Computed values

| Crystal | Theory | Remark | Adsorption energy at the step foot, relative to the free atom (negative = bound) [eV] |
|---|---|---|---|
| a single Rh adatom at a B step (with a triangular microfacet) of Cu(111) | r2SCAN+rVV10 | this method missed its lab check on metal adatoms; the adatom is metastable, as it's lower once it enters or rearranges the surface | -4.616 |